Task: estimate the HSE06 result for cubic Ti2C (r2SCAN-optimized geometry).
Answer: product ρλ of resistivity and mean free path (constant mean free path) 27.7 ×10⁻¹⁶ Ω m²

Task: estimate the r2SCAN result for MgNi2Sn in Fm-3m (r2SCAN structure).
Answer: product ρλ of resistivity and mean free path (constant mean free path) 8.21 ×10⁻¹⁶ Ω m²

Q: What does HSE06 give for hexagonal P1 Ru1 Ti1 in P-62m (r2SCAN-optimized geometry)?
A: The product ρλ of resistivity and mean free path (constant mean free path, along a) is 27.2 ×10⁻¹⁶ Ω m², the product ρλ of resistivity and mean free path (constant mean free path, along c) is 13.5 ×10⁻¹⁶ Ω m² and the product ρλ of resistivity and mean free path (constant mean free path, from the conductivity's mean over directions) is 20.4 ×10⁻¹⁶ Ω m².

Q: What does PBEsol give for BaOs2P2 in I4/mmm (r2SCAN structure)?
A: The product ρλ of resistivity and mean free path (constant mean free path, along a) is 18.8 ×10⁻¹⁶ Ω m², the product ρλ of resistivity and mean free path (constant mean free path, along c) is 41.0 ×10⁻¹⁶ Ω m² and the product ρλ of resistivity and mean free path (constant mean free path, from the conductivity's mean over directions) is 22.9 ×10⁻¹⁶ Ω m².

Q: What does r2SCAN give for orthorhombic Ga2 Mg1 in Pbam (r2SCAN-optimized geometry with lattice parameters c < a < b)?
A: The product ρλ of resistivity and mean free path (constant mean free path, along a) is 19.4 ×10⁻¹⁶ Ω m², the product ρλ of resistivity and mean free path (constant mean free path, along b) is 32.1 ×10⁻¹⁶ Ω m², the product ρλ of resistivity and mean free path (constant mean free path, along c) is 12.0 ×10⁻¹⁶ Ω m² and the product ρλ of resistivity and mean free path (constant mean free path, from the conductivity's mean over directions) is 18.1 ×10⁻¹⁶ Ω m².

Q: What does PBEsol give for NbBe2 in Fd-3m (r2SCAN structure)?
A: The product ρλ of resistivity and mean free path (constant mean free path) is 18.3 ×10⁻¹⁶ Ω m².

Q: What does LAK give for Pd2Si in P-62m (remark: not checked against measurements)?
A: The product ρλ of resistivity and mean free path (constant mean free path, along a) is 21.3 ×10⁻¹⁶ Ω m², the product ρλ of resistivity and mean free path (constant mean free path, along c) is 14.4 ×10⁻¹⁶ Ω m² and the product ρλ of resistivity and mean free path (constant mean free path, averaged over directions) is 18.3 ×10⁻¹⁶ Ω m².

Q: What does r2SCAN give for LaPdSn in P-62m (r2SCAN structure)?
A: The product ρλ of resistivity and mean free path (constant mean free path, along a) is 76.0 ×10⁻¹⁶ Ω m², the product ρλ of resistivity and mean free path (constant mean free path, along c) is 25.6 ×10⁻¹⁶ Ω m² and the product ρλ of resistivity and mean free path (constant mean free path, from the conductivity's mean over directions) is 45.9 ×10⁻¹⁶ Ω m².

Q: What does r2SCAN give for cubic Cu2 Ge1 Li1 in Fm-3m (remark: not checked against measurements)?
A: The product ρλ of resistivity and mean free path (constant mean free path) is 9.34 ×10⁻¹⁶ Ω m².

Task: estimate the LAK result for orthorhombic Pd1 Sn3 in Cmce (r²SCAN geometry, b < c < a setting).
Answer: product ρλ of resistivity and mean free path (constant mean free path, along a) 18.6 ×10⁻¹⁶ Ω m², product ρλ of resistivity and mean free path (constant mean free path, along b) 18.3 ×10⁻¹⁶ Ω m², product ρλ of resistivity and mean free path (constant mean free path, along c) 21.4 ×10⁻¹⁶ Ω m² and product ρλ of resistivity and mean free path (constant mean free path, from the conductivity's mean over directions) 19.3 ×10⁻¹⁶ Ω m²

Q: What does r2SCAN + SOC give for Pt3In7 in Im-3m (r2SCAN structure)?
A: The product ρλ of resistivity and mean free path (constant mean free path) is 21.9 ×10⁻¹⁶ Ω m².

Q: What does HSE06 give for hexagonal WC (r2SCAN-optimized geometry)?
A: The product ρλ of resistivity and mean free path (constant mean free path, along a) is 41.1 ×10⁻¹⁶ Ω m², the product ρλ of resistivity and mean free path (constant mean free path, along c) is 38.7 ×10⁻¹⁶ Ω m² and the product ρλ of resistivity and mean free path (constant mean free path, from the conductivity's mean over directions) is 40.3 ×10⁻¹⁶ Ω m².

Q: What does r2SCAN give for half-Heusler MgAuSn in F-43m (r2SCAN structure)?
A: The product ρλ of resistivity and mean free path (constant mean free path) is 12.0 ×10⁻¹⁶ Ω m².

Task: estimate the HSE06 result for D023 Al3Zr in I4/mmm (r2SCAN-optimized geometry).
Answer: product ρλ of resistivity and mean free path (constant mean free path, along a) 16.3 ×10⁻¹⁶ Ω m², product ρλ of resistivity and mean free path (constant mean free path, along c) 31.3 ×10⁻¹⁶ Ω m² and product ρλ of resistivity and mean free path (constant mean free path, from the conductivity's mean over directions) 19.4 ×10⁻¹⁶ Ω m²

Task: estimate the RPBE result for tetragonal Bi1 Li1 in P4/mmm (remark: not checked against measurements).
Answer: product ρλ of resistivity and mean free path (constant mean free path, along a) 8.96 ×10⁻¹⁶ Ω m², product ρλ of resistivity and mean free path (constant mean free path, along c) 15.3 ×10⁻¹⁶ Ω m² and product ρλ of resistivity and mean free path (constant mean free path, averaged over directions) 10.4 ×10⁻¹⁶ Ω m²

Task: estimate the PBEsol result for hexagonal Ge6 Mg1 Ni6 in P6/mmm (r2SCAN-optimized geometry).
Answer: product ρλ of resistivity and mean free path (constant mean free path, along a) 19.6 ×10⁻¹⁶ Ω m², product ρλ of resistivity and mean free path (constant mean free path, along c) 7.40 ×10⁻¹⁶ Ω m² and product ρλ of resistivity and mean free path (constant mean free path, from the conductivity's mean over directions) 12.6 ×10⁻¹⁶ Ω m²

Task: estimate the r2SCAN result for ScOsB2 in Pnma (r2SCAN structure, axes b < a < c).
Answer: product ρλ of resistivity and mean free path (constant mean free path, along a) 25.9 ×10⁻¹⁶ Ω m², product ρλ of resistivity and mean free path (constant mean free path, along b) 31.1 ×10⁻¹⁶ Ω m², product ρλ of resistivity and mean free path (constant mean free path, along c) 34.5 ×10⁻¹⁶ Ω m² and product ρλ of resistivity and mean free path (constant mean free path, from the conductivity's mean over directions) 30.1 ×10⁻¹⁶ Ω m²

Task: estimate the RPBE result for hexagonal NiSb (remark: not checked against measurements).
Answer: product ρλ of resistivity and mean free path (constant mean free path, along a) 9.48 ×10⁻¹⁶ Ω m², product ρλ of resistivity and mean free path (constant mean free path, along c) 10.3 ×10⁻¹⁶ Ω m² and product ρλ of resistivity and mean free path (constant mean free path, averaged over directions) 9.73 ×10⁻¹⁶ Ω m²

Task: estimate the PBEsol result for YNiSi in Pnma (r2SCAN structure, axes b < a < c).
Answer: product ρλ of resistivity and mean free path (constant mean free path, along a) 22.6 ×10⁻¹⁶ Ω m², product ρλ of resistivity and mean free path (constant mean free path, along b) 9.97 ×10⁻¹⁶ Ω m², product ρλ of resistivity and mean free path (constant mean free path, along c) 21.8 ×10⁻¹⁶ Ω m² and product ρλ of resistivity and mean free path (constant mean free path, from the conductivity's mean over directions) 15.7 ×10⁻¹⁶ Ω m²

Q: What does LAK give for L12 LuGa3 (remark: not checked against measurements)?
A: The product ρλ of resistivity and mean free path (constant mean free path) is 9.22 ×10⁻¹⁶ Ω m².

Q: What does r2SCAN + SOC give for orthorhombic Al4 O1 Si6 Sr10 in Immm (r²SCAN geometry, a < b < c setting)?
A: The product ρλ of resistivity and mean free path (constant mean free path, along a) is 40.1 ×10⁻¹⁶ Ω m², the product ρλ of resistivity and mean free path (constant mean free path, along b) is 1550 ×10⁻¹⁶ Ω m², the product ρλ of resistivity and mean free path (constant mean free path, along c) is 1190 ×10⁻¹⁶ Ω m² and the product ρλ of resistivity and mean free path (constant mean free path, from the conductivity's mean over directions) is 113 ×10⁻¹⁶ Ω m².

Task: estimate the PBEsol result for Nb3Au2 in I4/mmm (r2SCAN structure).
Answer: product ρλ of resistivity and mean free path (constant mean free path, along a) 10.5 ×10⁻¹⁶ Ω m², product ρλ of resistivity and mean free path (constant mean free path, along c) 16.8 ×10⁻¹⁶ Ω m² and product ρλ of resistivity and mean free path (constant mean free path, from the conductivity's mean over directions) 12.0 ×10⁻¹⁶ Ω m²

Q: What does r2SCAN give for δ′-Ti2N (r2SCAN-optimized geometry)?
A: The product ρλ of resistivity and mean free path (constant mean free path, along a) is 15.6 ×10⁻¹⁶ Ω m², the product ρλ of resistivity and mean free path (constant mean free path, along c) is 24.6 ×10⁻¹⁶ Ω m² and the product ρλ of resistivity and mean free path (constant mean free path, from the conductivity's mean over directions) is 17.8 ×10⁻¹⁶ Ω m².

Q: What does PBEsol give for Heusler LuPd2In (r2SCAN-optimized geometry)?
A: The product ρλ of resistivity and mean free path (constant mean free path) is 10.1 ×10⁻¹⁶ Ω m².

Q: What does HSE06 give for Ti3AlC2 MAX phase (r2SCAN-optimized geometry)?
A: The product ρλ of resistivity and mean free path (constant mean free path, along a) is 14.9 ×10⁻¹⁶ Ω m², the product ρλ of resistivity and mean free path (constant mean free path, along c) is 65.2 ×10⁻¹⁶ Ω m² and the product ρλ of resistivity and mean free path (constant mean free path, from the conductivity's mean over directions) is 20.1 ×10⁻¹⁶ Ω m².

Task: estimate the PBEsol result for orthorhombic Au1 Ca1 in Cmcm (relaxed using the r2SCAN functional, a the shortest axis and b the longest).
Answer: product ρλ of resistivity and mean free path (constant mean free path, along a) 18.9 ×10⁻¹⁶ Ω m², product ρλ of resistivity and mean free path (constant mean free path, along b) 16.0 ×10⁻¹⁶ Ω m², product ρλ of resistivity and mean free path (constant mean free path, along c) 10.1 ×10⁻¹⁶ Ω m² and product ρλ of resistivity and mean free path (constant mean free path, from the conductivity's mean over directions) 14.0 ×10⁻¹⁶ Ω m²

Task: estimate the r2SCAN + SOC result for Cs in Fm-3m (r2SCAN structure).
Answer: product ρλ of resistivity and mean free path (constant mean free path) 31.6 ×10⁻¹⁶ Ω m²

Task: estimate the r2SCAN result for V3B4 in Immm (r2SCAN structure, axes a < b < c).
Answer: product ρλ of resistivity and mean free path (constant mean free path, along a) 8.03 ×10⁻¹⁶ Ω m², product ρλ of resistivity and mean free path (constant mean free path, along b) 10.0 ×10⁻¹⁶ Ω m², product ρλ of resistivity and mean free path (constant mean free path, along c) 10.4 ×10⁻¹⁶ Ω m² and product ρλ of resistivity and mean free path (constant mean free path, from the conductivity's mean over directions) 9.36 ×10⁻¹⁶ Ω m²

Task: estimate the r2SCAN result for inverse perovskite La3InN (r2SCAN-optimized geometry) (remark: without dispersion, so weakly bound layers or chains may lie too far apart).
Answer: product ρλ of resistivity and mean free path (constant mean free path) 24.7 ×10⁻¹⁶ Ω m²

Q: What does HSE06 give for CsCl-type YCd (r2SCAN-optimized geometry)?
A: The product ρλ of resistivity and mean free path (constant mean free path) is 13.1 ×10⁻¹⁶ Ω m².

Q: What does r2SCAN + SOC give for ZrRu3C in Pm-3m (r2SCAN structure)?
A: The product ρλ of resistivity and mean free path (constant mean free path) is 16.5 ×10⁻¹⁶ Ω m².

Q: What does RPBE give for L12 PdCu3 (remark: not checked against measurements)?
A: The product ρλ of resistivity and mean free path (constant mean free path) is 8.54 ×10⁻¹⁶ Ω m².